Formula & System & Functional & Remark & Result \\
\hline
OH-terminated amorphous HfO₂ (6.7 OH nm⁻²) & N atom (in C6H18HfN3; bonded to 2 C and Hf, and to Hf of the surface) of the adsorbed product of the step O-H* + Hf(NMe2)4 → O-Hf(NMe2)3* + HNMe2, coverage 0.84 per nm² & r2SCAN ΔSCF on r2SCAN+rVV10 geometries & its lab check passed, but had no case like this; one small patch, and a learned potential made the glass; the product may have lower forms & core-level N 1s binding energy (from the vacuum level of the adsorbate-free surface, calibrated to one measured line) 402.36 eV \\
amorphous HfO2 between TiN(001) electrodes with 5.2 more O per nm² & N atom (bonded to 5 Ti at 2.07 to 2.18 Å; 2.7 Å from the defect's centre; in the electrode's outer plane) at Ti on Hf's site (2.6 Å into the amorphous HfO2 from the electrode's outer plane) in a stack & r2SCAN ΔSCF & atoms' shifts narrowly missed their lab check; one small model of the interface; the stack has a lower, rebuilt form & core-level N 1s binding energy (from the Fermi level, calibrated to one measured line) 396.49 eV; core-level N 1s binding-energy shift (relative to the mean line inside the electrode without the defect) -0.80 eV \\
GaN(0001) with 75% NH₂ and 25% NH₃ on the top-layer Ga sites & - & r2SCAN ΔSCF on r2SCAN+rVV10 geometries & its lab check passed, but had no case like this; the slab has an unscreened polarization field & core-level N 1s binding energy (interior line, about 6 Å deep, from the vacuum level, calibrated to one measured line) 400.94 eV \\
amorphous InGaZnO4 with 6.9 OH per nm² & N atom (in C8H25N4Sn; bonded to 2 C and Sn; one of 2 alike) of reacted Sn(NMe2)4 (turned into C8H25N4Sn (with H from the slab, on Ga and O)), coverage 0.86 per nm² & PBEsol ΔSCF on r2SCAN+rVV10 geometries & its lab check passed, but had no case like this; one small patch, and a learned potential made the glass; the surface is metastable, as it has a lower form; other products may be lower & core-level N 1s binding energy (from the vacuum level of the adsorbate-free surface, calibrated to one measured line) 403.38 eV \\
α-cristobalite SiO₂(101) surface with 4.9 single silanol groups per nm² & N atom (in C12H31AlN3; bonded to 2 C and Al) of reacted Al(NEt2)3 (turned into C12H31AlN3 (with H from the slab, on O)), coverage 0.61 per nm² & HSE06 ΔSCF on r2SCAN+rVV10 geometries & its lab check passed, but had no case like this; other products may be lower & core-level N 1s binding energy (from the vacuum level of the adsorbate-free surface, calibrated to one measured line) 402.88 eV \\
clean TiN(100) & surface N atom (bonded to 5 Ti, and to C of the adsorbate; 0.1 Å below the adsorbate-free surface's top heavy atom) beside intact adsorbed CO2, coverage 0.86 per nm² & r2SCAN ΔSCF on r2SCAN+rVV10 geometries & its lab check passed, but had no case like this & core-level N 1s binding energy (from the Fermi level, calibrated to one measured line) 397.86 eV; core-level N 1s binding-energy shift (relative to the substrate's own line) 0.64 eV; initial-state part of the N 1s shift (relative to the substrate's own line) 0.14 eV; final-state (screening) part of the N 1s shift (relative to the substrate's own line) 0.50 eV \\
nitrided SiO2 on 4H-SiC(11-20) & N atom (bonded to 3 Si at 1.73 to 1.88 Å; 1.9 Å from the defect's centre; 0.9 Å into the 4H-SiC from the interface) at a Si dangling bond (backed by two C and one N) (charge -1; 0.4 Å into the 4H-SiC from the interface) in a stack & r2SCAN ΔSCF on HSE06 geometries & atoms' shifts narrowly missed their lab check; one small model of the interface & core-level N 1s binding energy (from the valence band maximum of 4H-SiC, calibrated to one measured line) 395.23 eV \\
clean RuAl(110) & N atom (in H4NSi3; bonded to 3 Si) of reacted trisilylamine (split into H4NSi3 (on Al and Ru) and 5 × H (on Ru)), coverage 1.00 per nm² & PBEsol ΔSCF on r2SCAN+rVV10 geometries & its lab check passed, but had no case like this; other products may be lower & core-level N 1s binding energy (from the Fermi level, calibrated to one measured line) 396.51 eV \\
clean Ru(0001) surface & N atom (bonded to 2 H and N, and to Ru of the surface; one of 2 alike) of intact adsorbed N2H4, coverage 0.99 per nm² & PBEsol ΔSCF on r2SCAN+rVV10 geometries & - & core-level N 1s binding energy (from the Fermi level, calibrated to one measured line) 401.01 eV \\
clean C54-TiSi₂(001) & N atom (bonded to 3 Si) of intact adsorbed trisilylamine, coverage 0.64 per nm² & r2SCAN ΔSCF on r2SCAN+rVV10 geometries & its lab check passed, but had no case like this; the thin slab distorts; the surface is metastable, as it has a lower form; at best metastable, as a reacted form is lower; a bond of the surface opens & core-level N 1s binding energy (from the Fermi level, calibrated to one measured line) 397.94 eV \\
gaseous disilazane & N atom (bonded to H and 2 Si), isolated molecule & r2SCAN ΔSCF on r2SCAN+rVV10 geometries & - & core-level N 1s binding energy (from the vacuum level, calibrated to one measured line) 404.33 eV; core-level N 1s binding-energy shift (relative to N bonded to 3 H in gaseous NH3) -1.19 eV; initial-state part of the N 1s shift (relative to N bonded to 3 H in gaseous NH3) 0.21 eV; final-state (screening) part of the N 1s shift (relative to N bonded to 3 H in gaseous NH3) -1.40 eV \\
OH-terminated amorphous Al₂O₃ (7.2 OH nm⁻²) & N atom (bonded to N and C, and to Al of the surface) of intact adsorbed benzotriazole, coverage 0.90 per nm² & PBEsol ΔSCF on r2SCAN+rVV10 geometries & its lab check passed, but had no case like this; one small patch, and a learned potential made the glass; the surface is metastable, as it has a lower form & core-level N 1s binding energy (from the vacuum level of the adsorbate-free surface, calibrated to one measured line) 405.49 eV \\
2×1-reconstructed Si(100) slab with both atoms of every dimer singly H-terminated & N atom (in C6H18N3Zr; bonded to 2 C and Zr; one of 3 alike) of the adsorbed product of the step Si-H* + Zr(NMe2)4 → Si-Zr(NMe2)3* + HNMe2, coverage 0.85 per nm² & HSE06 ΔSCF on r2SCAN+rVV10 geometries & its lab check passed, but had no case like this; the product may have lower forms & core-level N 1s binding energy (from the vacuum level of the adsorbate-free surface, calibrated to one measured line) 402.97 eV \\
clean Mo(110) surface & N atom (bonded to 2 C and Zr, and to Mo of the surface; one of 3 alike) of intact adsorbed ZrCp(NMe2)3, coverage 0.89 per nm² & RPBE ΔSCF on r2SCAN+rVV10 geometries & its lab check passed, but had no case like this & core-level N 1s binding energy (from the Fermi level, calibrated to one measured line) 398.82 eV \\
clean AlN(101̄0) & surface N atom (bonded to 3 Al, and to Ga of the adsorbate; 0.1 Å above the adsorbate-free surface's top heavy atom; one of 2 alike) beside reacted GaMe3 (split into CH3Ga (on Al and N) and 2 × CH3 (on Al)), coverage 1.08 per nm² & PBEsol ΔSCF on r2SCAN+rVV10 geometries & its lab check passed, but had no case like this; other products may be lower & core-level N 1s binding energy (from the vacuum level of the adsorbate-free surface, calibrated to one measured line) 401.48 eV; core-level N 1s binding-energy shift (relative to the substrate's own line) 0.13 eV \\
amorphous Si3N4 with 4.3 NH2 and 4.3 NH per nm² & surface N atom (bonded to 2 H and Si, and to Mo of the adsorbate; donating 2 H bonds to N; 0.7 Å below the adsorbate-free surface's top heavy atom) beside intact adsorbed Mo(NMe2)4, coverage 0.86 per nm² & r2SCAN ΔSCF on r2SCAN+rVV10 geometries & its lab check passed, but had no case like this; one small patch, and a learned potential made the glass; the surface is metastable, as it has a lower form; partly dissociated, with a bond stretched by over 18%; a bond of the surface opens & core-level N 1s binding energy (from the vacuum level of the adsorbate-free surface, calibrated to one measured line) 402.62 eV; core-level N 1s binding-energy shift (relative to the substrate's own line) 1.60 eV; initial-state part of the N 1s shift (relative to the substrate's own line) 1.28 eV; final-state (screening) part of the N 1s shift (relative to the substrate's own line) 0.32 eV \\